Calculated properties

formula & symmetry & functional & energy relative to competing phases [meV atom⁻¹] \\
\hline
KSnSeCl & Pmn2$_{1}$, #31 & r²SCAN+rVV10 & 47 \\